Relaxed structures from a DFT study of an As dangling bond (backed by two Ga and one Al) near the interface of Al2O3 on As-terminated GaAs(001)

They can include metastable forms and reference structures, such as a clean host or a free molecule. Learned potentials proposed many of the starting structures, and made any amorphous part.

A reaction's end (Al56As56Ga48H4O78, charge +1, net moment 1 μB), relaxed in r2SCAN:
242
Lattice="11.3358 0 0 0 11.3358 0 -0.0883 -0.3394 31.3893" pbc="T T T"
H 2.796 2.839 0.225
As 10.366 4.262 0.192
As 1.009 6.443 0.237
As 7.493 7.347 0.343
As 0.835 0.404 0.386
As 3.912 3.845 0.4
As 10.301 10.011 0.557
As 4.811 10.163 0.731
As 6.547 0.553 0.928
Ga 8.571 5.407 1.497
Ga 11.202 2.547 1.674
Ga 2.578 5.424 1.788
Ga 0.032 8.024 1.766
Ga 5.445 2.567 1.936
Ga 5.851 8.213 1.904
Ga 2.71 10.998 1.898
Ga 8.573 10.923 2.093
As 7.085 4.005 3.038
As 4.204 6.791 3.099
As 1.343 3.852 3.22
As 9.835 6.742 3.195
As 1.397 9.47 3.249
As 4.058 1.138 3.346
As 9.899 1.201 3.279
As 7.12 9.558 3.475
Ga 5.626 5.362 4.535
Ga 8.406 2.598 4.628
Ga 11.261 5.313 4.598
Ga -0.011 10.997 4.631
Ga 2.837 8.116 4.669
Ga 5.597 11.046 4.712
Ga 2.716 2.57 4.771
Ga 8.532 8.091 4.778
As 4.236 3.976 6.045
As 1.38 6.703 6.032
As 1.348 1.068 6.107
As 7.038 1.142 6.058
As 9.849 3.946 6.065
As 7.011 6.709 6.075
As 4.195 9.585 6.079
As 9.927 9.597 6.084
Ga 5.62 2.543 7.481
Ga 11.252 2.494 7.49
Ga 2.796 5.341 7.496
Ga 8.439 5.327 7.51
Ga 0 8.151 7.47
Ga 5.624 8.172 7.487
Ga 2.786 10.998 7.519
Ga 8.466 11.018 7.47
As 4.221 1.106 8.885
As 9.859 1.083 8.915
As 1.365 3.904 8.883
As 7.032 3.917 8.919
As 4.204 6.77 8.904
As 9.883 6.762 8.872
As 1.381 9.556 8.906
As 7.051 9.593 8.88
Ga 2.792 2.5 10.316
Ga 8.444 2.499 10.337
Ga 11.277 5.327 10.296
Ga 5.63 5.362 10.317
Ga 2.792 8.166 10.347
Ga 8.468 8.166 10.303
Ga 5.65 11.033 10.304
Ga 11.28 10.962 10.308
As 1.375 1.042 11.685
As 4.214 3.951 11.709
As 9.828 3.958 11.723
As 1.366 6.713 11.724
As 7.069 6.75 11.738
As 4.224 9.621 11.7
As 9.851 9.566 11.742
As 7.067 1.076 11.763
Ga 11.238 2.457 13.019
Ga 5.669 2.575 13.113
Ga 11.244 8.09 13.12
Ga 5.666 8.226 13.087
Ga 2.785 5.318 13.171
Ga 2.818 11.014 13.15
Ga 8.474 10.984 13.221
Ga 8.432 5.339 13.252
As 1.346 3.772 14.438
As 9.938 1.096 14.541
As 4.243 1.198 14.49
As 4.274 6.818 14.502
As 1.366 9.498 14.46
As 7.021 9.546 14.619
As 7.02 3.894 14.688
As 9.893 6.732 14.671
Ga 11.215 5.037 15.906
Ga 2.812 8.18 15.92
Ga 0.097 10.979 15.901
Ga 5.646 11.137 15.904
Ga 2.783 2.502 15.998
Ga 5.472 5.315 16.024
Ga 8.523 2.434 16.082
Ga 8.525 8.227 16.121
As 1.901 6.069 17.011
As 3.69 10.199 17.146
As 9.564 10.151 17.137
As 1.838 0.61 17.397
As 3.685 4.351 17.441
As 7.029 1.022 17.541
As 10.123 3.581 17.498
As 7.045 6.686 17.492
H 5.931 2.107 17.725
H 1.409 6.301 18.427
Al 8.699 5.209 18.571
Al 10.047 9.833 19.396
Al 4.25 10.25 19.486
O 9.744 6.111 19.669
Al 6.408 7.387 19.711
O 10.914 8.324 19.946
O 5.08 8.726 20.01
O 5.313 0.277 20.079
O 8.189 4.339 20.137
O 8.419 10.124 20.11
O 2.734 1.985 20.243
O 2.25 7.491 20.222
O 2.585 10.305 20.166
Al 7.275 0.12 20.253
Al 1.486 0.566 20.372
O 5.483 3.238 20.399
O 5.143 6.248 20.44
Al 1.205 9.068 20.377
O 0.067 10.648 20.401
O 8.265 1.594 20.54
Al 4.448 1.785 20.55
O 0.268 1.957 20.586
O 0.364 4.627 20.599
Al 3.956 7.542 20.691
Al 7.25 3.06 20.784
O 2.85 4.68 20.789
Al 1.555 5.909 20.758
O 7.758 7.737 20.782
Al 1.542 3.265 20.907
Al 9.896 4.752 20.897
Al 9.605 7.415 20.899
Al 4.6 4.687 21.107
Al 9.992 1.654 21.257
Al 7.886 9.236 21.837
O 9.707 3.263 22.044
O 9.618 8.897 22.139
O 7.207 10.915 22.096
O 9.756 6.049 22.151
O 1.079 9.052 22.155
O 1.78 0.609 22.256
O 4.405 1.688 22.324
O 3.784 7.705 22.429
Al 10.948 10.119 22.358
O 10.15 0.4 22.481
O 1.34 6.363 22.487
O 7.016 2.899 22.565
O 4.853 4.509 22.829
O 1.492 3.44 22.863
Al 3.408 0.381 22.995
Al 2.087 7.907 22.995
O 4.138 10.228 22.976
O 6.699 8.52 23.157
Al 4.956 8.798 23.252
Al 5.453 2.609 23.412
Al 8.576 3.055 23.385
Al 1.352 1.794 23.528
Al 7.514 0.221 23.723
Al 1.325 5.053 23.675
Al 9.55 5.928 23.87
O 8.64 1.546 24.212
O 11.213 10.327 24.172
O 6.016 0.932 24.345
O 8.504 4.503 24.34
Al 10.049 0.403 24.488
O 2.744 1.133 24.475
O 8.763 7.376 24.452
O 8.66 10.413 24.545
O -0.029 1.797 24.57
Al 4.615 5.051 24.558
O 11.113 5.362 24.633
O 2.781 5.591 24.568
O 2.07 8.458 24.66
Al 6.753 7.658 24.803
O 4.993 3.322 24.933
O 4.942 8.227 24.927
O 6.29 5.924 25.003
Al 9.127 8.885 25.316
Al 0.789 9.503 25.372
Al 7.508 4.878 25.801
Al 3.5 8.99 25.785
O 4.258 10.588 25.947
Al 5.622 0.357 25.972
Al 2.858 0.523 26.147
Al -0.01 1.983 26.329
Al 2.75 6.035 26.35
O 7.586 8.51 26.256
O 10.737 8.747 26.276
O 1.915 10.332 26.376
O 10.308 0.534 26.501
O 4.155 5.023 26.488
Al 10.839 5.128 26.462
O 8.986 5.586 26.598
Al 4.76 3.377 26.7
O 4.467 1.513 26.819
O 1.699 1.826 26.822
O 6.997 0.063 26.915
O 1.156 5.623 26.94
O 10.656 3.462 26.956
O 6.584 3.83 26.96
O 3.184 7.68 26.958
Al 7.733 8.399 27.98
Al 11.131 8.703 28.088
Al 10.333 0.336 28.269
O 3.8 3.139 28.43
Al 8.842 5.63 28.371
Al 1.697 2.332 28.549
O 7.455 6.735 28.512
Al 6.955 0.126 28.627
O 10.569 5.513 28.599
O 9.423 8.624 28.61
Al 4.461 1.388 28.71
Al 6.846 3.562 28.723
O 1.047 7.63 28.671
O 0.204 10.362 28.658
O 11.188 1.788 28.786
Al 2.96 7.726 28.75
O 8.532 3.984 28.919
Al 1.059 5.75 28.876
O 5.152 -0.239 28.984
O 6.257 1.927 28.993
Al 10.574 3.56 28.994
O 8.806 0.038 29.122
O 2.673 0.922 29.129
O 1.112 3.898 29.096
O 2.921 5.914 29.057
O 7.122 9.54 29.211
O 4.855 7.797 29.282
O 5.692 4.866 29.393
O 2.951 9.449 29.355
Al 3.927 4.528 29.529
Al 1.752 10.752 29.569
Al 6.123 6.588 29.743
Al 4.76 9.55 29.726
Al 8.811 9.741 29.945
H 6.753 0.521 30.867

A reaction's end (Al56As56Ga48H4O78, charge +1, net moment 1 μB), relaxed in r2SCAN:
242
Lattice="11.3358 0 0 0 11.3358 0 -0.0883 -0.3394 31.3893" pbc="T T T"
As 10.471 4.335 0.229
H 8.182 8.054 0.244
As 3.667 3.56 0.269
As 0.801 6.198 0.25
As 1.082 0.545 0.415
As 7.16 6.942 0.513
As 10.21 9.97 0.517
As 4.863 10.154 0.729
As 6.56 0.577 0.934
Ga 0.079 2.518 1.676
Ga 2.62 5.226 1.694
Ga 8.639 5.277 1.714
Ga 11.25 8.01 1.717
Ga 5.368 2.651 1.768
Ga 2.807 11.062 1.907
Ga 5.735 8.236 2.035
Ga 8.563 10.893 2.054
As 7.071 3.898 3.063
As 4.129 6.717 3.091
As 1.421 9.44 3.147
As 9.931 1.19 3.205
As 4.169 1.158 3.344
As 1.386 3.847 3.288
As 9.851 6.739 3.266
As 7.141 9.543 3.493
Ga 5.631 5.336 4.519
Ga 0.012 10.969 4.55
Ga 8.454 2.528 4.625
Ga 11.287 5.286 4.649
Ga 2.797 8.093 4.642
Ga 5.622 11.036 4.728
Ga 2.773 2.514 4.781
Ga 8.519 8.086 4.825
As 1.36 1.021 6.077
As 7.078 1.107 6.076
As 9.856 3.909 6.074
As 4.262 3.953 6.053
As 1.389 6.695 6.059
As 7.006 6.674 6.081
As 4.193 9.552 6.051
As 9.962 9.594 6.067
Ga 5.651 2.52 7.484
Ga 11.278 2.457 7.478
Ga 2.82 5.322 7.501
Ga 8.446 5.296 7.514
Ga 0.008 8.144 7.479
Ga 5.62 8.153 7.48
Ga 2.796 10.964 7.503
Ga 8.501 10.994 7.48
As 4.234 1.079 8.87
As 9.888 1.061 8.922
As 1.384 3.876 8.874
As 7.049 3.894 8.932
As 9.889 6.743 8.868
As 4.22 6.752 8.913
As 1.396 9.539 8.914
As 7.067 9.566 8.871
Ga 2.812 2.476 10.31
Ga 8.468 2.477 10.341
Ga 5.646 5.343 10.325
Ga 11.293 5.305 10.285
Ga 8.477 8.144 10.305
Ga 11.301 10.943 10.319
Ga 5.667 11.012 10.294
Ga 2.806 8.147 10.352
As 1.397 1.026 11.69
As 4.228 3.93 11.71
As 9.848 3.942 11.724
As 1.378 6.691 11.721
As 7.084 6.731 11.746
As 9.865 9.546 11.743
As 4.243 9.604 11.699
As 7.082 1.055 11.759
Ga 11.258 2.443 13.021
Ga 5.687 2.557 13.112
Ga 11.258 8.071 13.121
Ga 5.681 8.211 13.09
Ga 2.799 5.299 13.171
Ga 2.839 10.998 13.153
Ga 8.489 10.967 13.221
Ga 8.452 5.322 13.255
As 1.361 3.758 14.444
As 9.953 1.083 14.54
As 4.263 1.182 14.492
As 4.286 6.802 14.502
As 1.382 9.481 14.46
As 7.037 9.532 14.622
As 7.037 3.879 14.688
As 9.91 6.717 14.677
Ga 11.231 5.024 15.914
Ga 2.828 8.166 15.925
Ga 0.113 10.966 15.9
Ga 5.662 11.123 15.909
Ga 2.801 2.487 15.998
Ga 5.487 5.302 16.024
Ga 8.539 2.421 16.084
Ga 8.54 8.216 16.125
As 1.92 6.053 17.02
As 9.579 10.142 17.138
As 3.704 10.188 17.151
As 1.852 0.601 17.396
As 3.705 4.335 17.443
As 7.045 1.011 17.545
As 10.131 3.575 17.505
As 7.053 6.684 17.494
H 5.948 2.097 17.725
H 1.43 6.278 18.438
Al 8.709 5.211 18.573
Al 10.061 9.84 19.4
Al 4.262 10.258 19.492
O 9.754 6.117 19.668
Al 6.419 7.394 19.713
O 10.929 8.33 19.95
O 5.095 8.735 20.017
O 5.324 0.285 20.085
O 8.199 4.347 20.142
O 8.433 10.134 20.115
O 2.745 1.993 20.248
O 2.265 7.503 20.225
O 2.598 10.315 20.174
Al 7.287 0.128 20.258
Al 1.499 0.574 20.385
O 5.494 3.244 20.402
O 5.153 6.257 20.44
Al 1.218 9.078 20.384
O 0.08 10.655 20.406
O 8.275 1.603 20.546
Al 4.459 1.792 20.557
O 0.279 1.964 20.591
O 0.374 4.636 20.6
Al 3.97 7.552 20.698
Al 7.261 3.069 20.79
O 2.86 4.69 20.787
Al 1.565 5.92 20.755
O 7.769 7.746 20.783
Al 1.553 3.274 20.911
Al 9.907 4.759 20.897
Al 9.617 7.423 20.899
Al 4.61 4.695 21.104
Al 10.004 1.661 21.262
Al 7.898 9.244 21.841
O 9.72 3.271 22.046
O 9.63 8.904 22.142
O 7.22 10.923 22.103
O 9.768 6.059 22.15
O 1.092 9.063 22.163
O 1.793 0.621 22.267
O 4.416 1.7 22.331
O 3.796 7.715 22.436
Al 10.958 10.126 22.364
O 10.158 0.406 22.485
O 1.347 6.376 22.483
O 7.028 2.913 22.571
O 4.863 4.523 22.826
O 1.503 3.453 22.868
Al 3.421 0.394 23.009
Al 2.099 7.916 23.002
O 4.149 10.24 22.987
O 6.709 8.529 23.161
Al 4.966 8.809 23.261
Al 5.464 2.623 23.419
Al 8.59 3.064 23.388
Al 1.368 1.808 23.539
Al 7.526 0.23 23.73
Al 1.333 5.067 23.671
Al 9.565 5.946 23.869
O 8.652 1.556 24.217
O 11.221 10.334 24.178
O 6.029 0.949 24.349
O 8.524 4.517 24.337
Al 10.061 0.414 24.493
O 2.758 1.144 24.487
O 8.783 7.394 24.456
O -0.023 1.812 24.568
Al 4.626 5.072 24.551
O 11.126 5.389 24.639
O 2.789 5.613 24.557
O 8.671 10.422 24.559
O 2.084 8.471 24.668
Al 6.767 7.674 24.806
O 4.999 3.346 24.936
O 4.954 8.248 24.939
O 6.304 5.941 24.991
Al 9.146 8.896 25.331
Al 0.804 9.518 25.378
Al 7.517 4.891 25.785
Al 3.511 9.019 25.795
Al 5.634 0.383 25.979
O 4.271 10.613 25.967
Al 2.87 0.553 26.174
Al 0.002 2.008 26.328
Al 2.762 6.068 26.331
O 7.599 8.505 26.269
O 10.761 8.76 26.291
O 1.928 10.352 26.38
O 10.331 0.551 26.506
O 4.172 5.065 26.476
Al 10.855 5.17 26.47
O 8.975 5.608 26.603
Al 4.758 3.413 26.705
O 4.494 1.547 26.822
O 1.71 1.883 26.799
O 7.009 0.071 26.916
O 10.657 3.494 26.94
O 6.603 3.849 26.949
O 1.177 5.665 26.946
O 3.19 7.703 26.969
Al 7.754 8.42 27.991
Al 11.155 8.736 28.111
Al 10.359 0.358 28.275
O 3.776 3.175 28.412
Al 8.853 5.631 28.371
Al 1.776 2.383 28.532
Al 6.963 0.16 28.627
O 10.581 5.537 28.567
O 7.507 6.767 28.603
O 9.437 8.673 28.597
Al 4.475 1.417 28.718
Al 6.863 3.569 28.705
O 1.06 7.651 28.717
O 0.234 10.392 28.687
O 11.198 1.82 28.781
Al 2.975 7.742 28.757
Al 10.611 3.578 28.926
O 8.555 3.986 28.937
Al 1.077 5.772 28.893
O 5.173 -0.213 28.996
O 2.705 0.906 29.002
O 6.274 1.947 28.988
O 8.812 0.076 29.108
O 1.115 3.927 29.058
O 2.929 5.944 29.145
O 7.122 9.543 29.222
O 5.689 4.855 29.344
O 4.881 7.812 29.262
O 2.979 9.455 29.385
Al 3.92 4.505 29.625
Al 1.801 10.795 29.578
Al 6.082 6.558 29.682
Al 4.801 9.567 29.721
Al 8.814 9.792 29.936
H 6.853 0.399 30.865

A reaction's end (Al56As56Ga48H4O78, charge +1, net moment 1 μB), relaxed in HSE06:
242
Lattice="11.3358 0 0 0 11.3358 0 -0.0883 -0.3394 31.3893" pbc="T T T"
As 10.144 4.02 0.179
As 3.593 3.547 0.261
As 1.247 6.657 0.256
As 7.522 7.365 0.32
As 0.851 0.397 0.382
H 11.243 5.139 0.378
As 10.314 10.037 0.56
As 4.832 10.162 0.74
As 6.526 0.581 0.925
Ga 8.486 5.421 1.546
Ga 11.28 2.482 1.716
Ga 5.335 2.684 1.744
Ga 2.717 5.31 1.701
Ga 0.047 8.078 1.81
Ga 5.87 8.2 1.896
Ga 2.743 11.027 1.903
Ga 8.55 10.936 2.082
As 7.045 3.967 3.006
As 4.23 6.762 3.074
As 1.358 3.885 3.198
As 9.858 6.726 3.172
As 4.118 1.176 3.294
As 9.906 1.183 3.283
As 1.428 9.5 3.265
As 7.129 9.551 3.467
Ga 5.646 5.356 4.523
Ga 8.407 2.599 4.604
Ga 11.273 5.306 4.603
Ga 2.862 8.095 4.646
Ga 0 11.001 4.641
Ga 2.738 2.562 4.727
Ga 5.602 11.057 4.684
Ga 8.547 8.088 4.761
As 7.05 1.139 6.042
As 4.243 3.974 6.027
As 1.395 6.704 6.023
As 1.369 1.078 6.092
As 9.85 3.942 6.054
As 7.032 6.701 6.064
As 4.211 9.582 6.055
As 9.939 9.59 6.078
Ga 5.628 2.542 7.466
Ga 11.265 2.495 7.479
Ga 2.811 5.338 7.487
Ga 8.45 5.324 7.51
Ga 0.015 8.149 7.466
Ga 5.64 8.172 7.471
Ga 2.8 10.993 7.502
Ga 8.476 11.018 7.46
As 4.232 1.102 8.874
As 9.872 1.082 8.906
As 1.376 3.904 8.877
As 7.039 3.913 8.914
As 4.218 6.771 8.894
As 9.896 6.76 8.869
As 1.394 9.558 8.9
As 7.062 9.591 8.873
Ga 2.802 2.497 10.31
Ga 8.454 2.497 10.333
Ga 11.29 5.325 10.296
Ga 5.639 5.361 10.314
Ga 2.804 8.165 10.342
Ga 8.48 8.165 10.3
Ga 5.659 11.032 10.299
Ga 11.291 10.961 10.305
As 1.385 1.042 11.685
As 4.221 3.949 11.708
As 9.835 3.959 11.723
As 1.378 6.713 11.724
As 7.081 6.748 11.736
As 4.232 9.622 11.7
As 9.86 9.568 11.742
As 7.077 1.073 11.763
Ga 11.245 2.456 13.021
Ga 5.678 2.573 13.114
Ga 11.251 8.09 13.121
Ga 5.679 8.228 13.083
Ga 2.795 5.317 13.175
Ga 2.825 11.015 13.156
Ga 8.483 10.983 13.228
Ga 8.44 5.338 13.257
As 1.352 3.773 14.444
As 4.251 1.197 14.498
As 4.287 6.818 14.499
As 1.372 9.498 14.466
As 9.946 1.096 14.551
As 7.029 9.545 14.627
As 7.03 3.89 14.694
As 9.898 6.736 14.679
Ga 11.217 5.04 15.912
Ga 2.822 8.176 15.915
Ga 0.1 10.974 15.914
Ga 5.653 11.136 15.915
Ga 2.787 2.501 16.002
Ga 5.481 5.316 16.024
Ga 8.53 2.43 16.097
Ga 8.531 8.231 16.136
As 1.919 6.067 17
As 3.681 10.206 17.147
As 9.539 10.183 17.146
As 1.851 0.604 17.403
As 3.686 4.361 17.435
As 10.133 3.583 17.511
As 7.049 6.681 17.501
As 7.028 1.024 17.559
H 5.931 2.11 17.735
H 1.452 6.331 18.414
Al 8.699 5.204 18.579
Al 10.034 9.838 19.405
Al 4.234 10.248 19.49
O 9.737 6.109 19.679
Al 6.391 7.383 19.72
O 10.897 8.329 19.944
O 5.058 8.716 20.004
O 5.301 0.272 20.087
O 8.188 4.331 20.143
O 8.407 10.125 20.117
O 2.232 7.48 20.237
O 2.569 10.295 20.171
Al 7.27 0.122 20.262
O 2.728 1.979 20.261
Al 1.481 0.559 20.397
O 5.478 3.232 20.416
Al 1.187 9.064 20.389
O 0.059 10.645 20.416
O 5.127 6.245 20.454
O 8.261 1.592 20.555
Al 4.442 1.779 20.567
O 0.263 1.951 20.601
O 0.36 4.624 20.614
Al 3.941 7.539 20.699
Al 7.249 3.058 20.797
O 2.843 4.671 20.806
Al 1.552 5.898 20.782
O 7.741 7.741 20.785
Al 1.534 3.256 20.927
Al 9.889 4.752 20.902
Al 9.589 7.417 20.9
Al 4.593 4.681 21.123
Al 9.987 1.654 21.273
Al 7.876 9.237 21.841
O 9.697 3.263 22.051
O 9.605 8.895 22.138
O 7.203 10.913 22.103
O 9.741 6.051 22.153
O 1.062 9.043 22.164
O 1.78 0.607 22.273
O 4.403 1.684 22.34
O 3.774 7.712 22.435
Al 10.934 10.115 22.363
O 10.148 0.399 22.492
O 1.335 6.361 22.502
O 7.011 2.899 22.575
O 4.846 4.501 22.843
O 1.48 3.433 22.877
Al 3.406 0.382 23.015
Al 2.081 7.908 23.002
O 4.126 10.227 22.988
O 6.688 8.521 23.164
Al 4.947 8.801 23.263
Al 5.45 2.609 23.423
Al 8.569 3.054 23.393
Al 1.348 1.788 23.546
Al 7.513 0.221 23.728
Al 1.318 5.047 23.678
Al 9.535 5.927 23.868
O 8.64 1.544 24.214
O 11.199 10.317 24.175
O 8.495 4.502 24.346
O 6.018 0.926 24.355
Al 10.046 0.4 24.493
O 2.739 1.132 24.489
O 8.76 7.376 24.456
O -0.029 1.787 24.591
Al 4.608 5.042 24.571
O 11.098 5.354 24.622
O 2.767 5.584 24.572
O 8.656 10.414 24.551
O 2.064 8.463 24.665
Al 6.746 7.662 24.808
O 4.995 3.318 24.944
O 4.937 8.235 24.936
O 6.286 5.929 25.006
Al 9.124 8.886 25.316
Al 0.784 9.507 25.375
Al 7.497 4.883 25.804
Al 3.491 8.995 25.789
Al 5.614 0.358 25.983
O 4.248 10.591 25.958
Al 2.857 0.528 26.166
Al 2.741 6.029 26.349
O 7.59 8.504 26.26
O 10.734 8.746 26.278
Al -0.007 1.966 26.354
Al 10.825 5.115 26.433
O 1.911 10.333 26.377
O 10.306 0.521 26.504
O 4.148 5.024 26.47
O 8.99 5.578 26.6
Al 4.746 3.38 26.711
O 4.466 1.513 26.827
O 1.702 1.842 26.826
O 6.982 0.052 26.925
O 10.644 3.458 26.948
O 1.136 5.614 26.927
O 6.573 3.84 26.961
O 3.174 7.673 26.956
Al 7.736 8.387 27.982
Al 11.127 8.691 28.086
Al 10.33 0.32 28.266
O 3.784 3.145 28.415
Al 8.834 5.615 28.371
O 7.451 6.722 28.508
Al 6.942 0.116 28.634
Al 1.734 2.347 28.559
O 10.554 5.495 28.639
O 9.424 8.609 28.613
Al 4.458 1.39 28.726
Al 6.825 3.559 28.718
O 1.04 7.61 28.663
Al 2.962 7.701 28.748
O 0.198 10.346 28.662
O 11.182 1.781 28.755
Al 1.057 5.732 28.84
Al 10.569 3.544 28.928
O 8.518 3.969 28.905
O 5.146 -0.246 29
O 6.251 1.921 28.992
O 8.806 0.028 29.121
O 2.669 0.89 29.078
O 1.076 3.895 29.097
O 2.912 5.888 29.053
O 7.129 9.527 29.209
O 4.845 7.787 29.293
O 5.685 4.852 29.403
O 2.938 9.423 29.369
Al 1.754 10.745 29.545
Al 3.917 4.486 29.614
Al 6.113 6.569 29.74
Al 4.744 9.542 29.735
Al 8.812 9.732 29.941
H 6.819 0.399 30.857

A reaction's end (Al56As56Ga48H4O78, charge +1, net moment 1 μB), relaxed in HSE06:
242
Lattice="11.3358 0 0 0 11.3358 0 -0.0883 -0.3394 31.3893" pbc="T T T"
H 2.816 2.778 0.212
As 10.449 4.371 0.22
As 0.789 6.207 0.243
As 7.478 7.326 0.346
As 1.04 0.542 0.409
As 3.904 3.833 0.392
As 10.252 10.016 0.502
As 4.853 10.169 0.712
As 6.563 0.552 0.913
Ga 8.547 5.456 1.559
Ga 0.032 2.548 1.66
Ga 11.215 8.034 1.702
Ga 2.569 5.369 1.804
Ga 5.464 2.568 1.907
Ga 5.849 8.213 1.892
Ga 2.792 11.056 1.884
Ga 8.581 10.884 2.044
As 7.103 3.987 3.032
As 4.18 6.798 3.071
As 1.408 9.452 3.136
As 9.919 1.213 3.192
As 9.826 6.743 3.241
As 1.367 3.855 3.276
As 4.124 1.144 3.364
As 7.117 9.561 3.465
Ga 5.625 5.365 4.504
Ga 0.007 10.99 4.536
Ga 8.45 2.578 4.602
Ga 11.268 5.32 4.631
Ga 2.812 8.135 4.632
Ga 5.627 11.043 4.726
Ga 2.758 2.544 4.792
Ga 8.517 8.117 4.794
As 4.259 3.984 6.044
As 1.394 6.719 6.034
As 1.346 1.042 6.075
As 7.075 1.143 6.054
As 9.856 3.935 6.068
As 7.004 6.704 6.065
As 4.191 9.581 6.06
As 9.954 9.619 6.054
Ga 5.646 2.543 7.475
Ga 11.267 2.479 7.478
Ga 2.811 5.348 7.494
Ga 8.438 5.324 7.503
Ga 0.006 8.166 7.46
Ga 5.618 8.171 7.478
Ga 2.788 10.991 7.506
Ga 8.494 11.022 7.465
As 4.229 1.105 8.867
As 9.877 1.082 8.922
As 1.378 3.898 8.87
As 7.043 3.917 8.926
As 4.212 6.772 8.911
As 9.888 6.766 8.858
As 1.387 9.558 8.909
As 7.062 9.591 8.864
Ga 2.804 2.498 10.31
Ga 8.457 2.498 10.342
Ga 11.285 5.325 10.282
Ga 5.638 5.361 10.323
Ga 8.473 8.165 10.297
Ga 5.659 11.032 10.291
Ga 11.291 10.961 10.317
Ga 2.796 8.166 10.351
As 1.389 1.044 11.689
As 4.22 3.947 11.713
As 9.838 3.963 11.725
As 1.37 6.708 11.723
As 7.081 6.749 11.741
As 4.232 9.625 11.699
As 9.855 9.565 11.744
As 7.073 1.071 11.762
Ga 11.246 2.458 13.022
Ga 5.678 2.571 13.117
Ga 11.246 8.086 13.122
Ga 5.676 8.229 13.083
Ga 2.791 5.315 13.175
Ga 2.827 11.016 13.158
Ga 8.479 10.982 13.227
Ga 8.441 5.338 13.259
As 1.351 3.772 14.448
As 9.944 1.095 14.549
As 4.251 1.196 14.502
As 4.285 6.817 14.497
As 1.371 9.496 14.463
As 7.026 9.544 14.628
As 7.03 3.888 14.695
As 9.897 6.735 14.684
Ga 11.216 5.038 15.915
Ga 2.819 8.173 15.913
Ga 0.099 10.973 15.911
Ga 5.651 11.133 15.917
Ga 2.787 2.499 16.006
Ga 5.481 5.315 16.022
Ga 8.531 2.429 16.098
Ga 8.528 8.231 16.136
As 1.921 6.062 17.001
As 3.676 10.204 17.145
As 9.539 10.181 17.145
As 1.846 0.602 17.405
As 3.689 4.359 17.437
As 10.132 3.58 17.514
As 7.047 6.68 17.5
As 7.029 1.018 17.56
H 5.932 2.103 17.742
H 1.456 6.328 18.415
Al 8.699 5.203 18.578
Al 10.031 9.833 19.403
Al 4.23 10.246 19.486
O 9.733 6.107 19.683
Al 6.389 7.381 19.717
O 10.895 8.325 19.945
O 5.055 8.715 20.002
O 5.295 0.27 20.085
O 8.186 4.33 20.14
O 8.403 10.12 20.114
O 2.229 7.477 20.238
O 2.566 10.291 20.17
Al 7.266 0.12 20.253
O 2.722 1.977 20.257
Al 1.478 0.556 20.391
O 5.474 3.23 20.409
Al 1.184 9.061 20.388
O 0.055 10.641 20.415
O 5.122 6.244 20.45
O 8.259 1.589 20.552
Al 4.437 1.778 20.561
O 0.259 1.947 20.601
O 0.356 4.621 20.611
Al 3.937 7.539 20.698
Al 7.246 3.055 20.788
O 2.838 4.667 20.803
Al 1.548 5.895 20.783
O 7.737 7.736 20.786
Al 1.53 3.254 20.923
Al 9.886 4.75 20.904
Al 9.586 7.413 20.905
Al 4.588 4.679 21.113
Al 9.983 1.648 21.27
Al 7.87 9.236 21.835
O 9.697 3.257 22.047
O 9.599 8.891 22.135
O 7.196 10.912 22.096
O 9.747 6.047 22.158
O 1.058 9.04 22.164
O 1.775 0.605 22.271
O 4.394 1.692 22.335
O 3.771 7.714 22.433
Al 10.929 10.106 22.36
O 10.143 0.389 22.488
O 1.332 6.357 22.503
O 7.008 2.904 22.565
O 4.842 4.501 22.834
O 1.472 3.434 22.879
Al 3.402 0.389 23.014
Al 2.076 7.904 23.001
O 4.115 10.23 22.997
O 6.681 8.525 23.161
Al 4.939 8.804 23.263
Al 5.446 2.622 23.411
Al 8.564 3.054 23.385
Al 1.337 1.787 23.536
Al 7.501 0.221 23.72
Al 1.316 5.047 23.685
Al 9.548 5.928 23.878
O 8.63 1.542 24.204
O 11.182 10.298 24.18
O 6.005 0.934 24.335
O 8.498 4.503 24.337
Al 10.03 0.388 24.476
O 2.728 1.142 24.486
O 8.771 7.381 24.456
O 8.645 10.413 24.546
O -0.048 1.773 24.572
Al 4.615 5.054 24.561
O 11.108 5.359 24.645
O 2.776 5.583 24.566
O 2.053 8.448 24.667
Al 6.744 7.67 24.802
O 5.022 3.339 24.941
O 4.929 8.24 24.936
O 6.287 5.937 24.994
Al 9.129 8.889 25.319
Al 0.773 9.493 25.381
Al 7.502 4.89 25.788
Al 3.479 9.007 25.788
Al 5.603 0.37 25.961
O 4.243 10.601 25.955
Al 2.843 0.528 26.159
O 7.583 8.507 26.247
Al -0.041 1.968 26.325
Al 2.746 6.047 26.334
O 10.733 8.75 26.301
O 1.915 10.323 26.362
O 10.29 0.526 26.526
O 4.155 5.041 26.476
Al 10.842 5.132 26.475
O 8.98 5.576 26.593
Al 4.772 3.4 26.706
O 4.458 1.533 26.798
O 1.658 1.815 26.824
O 6.979 0.071 26.894
O 1.163 5.632 26.946
O 10.654 3.459 26.956
O 6.596 3.855 26.962
O 3.171 7.685 26.961
Al 7.728 8.389 27.967
Al 11.124 8.716 28.125
Al 10.313 0.316 28.295
O 3.868 3.167 28.416
Al 8.834 5.622 28.361
O 7.458 6.727 28.511
Al 6.947 0.134 28.601
Al 1.631 2.295 28.552
O 10.567 5.511 28.563
O 9.403 8.634 28.607
Al 4.472 1.409 28.68
Al 6.849 3.567 28.716
O 1.043 7.631 28.711
O 0.22 10.374 28.689
O 11.138 1.791 28.818
Al 2.966 7.734 28.75
O 8.545 3.977 28.939
Al 1.062 5.747 28.878
O 5.152 -0.217 28.976
O 6.277 1.93 28.974
Al 10.572 3.577 28.953
O 8.77 0.011 29.12
O 2.69 0.932 29.055
O 1.108 3.886 29.068
O 2.911 5.928 29.118
O 7.064 9.514 29.178
O 4.852 7.788 29.279
O 5.707 4.867 29.394
O 2.97 9.45 29.369
Al 3.943 4.533 29.533
Al 1.792 10.778 29.586
Al 6.122 6.584 29.746
Al 4.806 9.551 29.701
Al 8.736 9.708 29.97
H 6.764 0.529 30.854
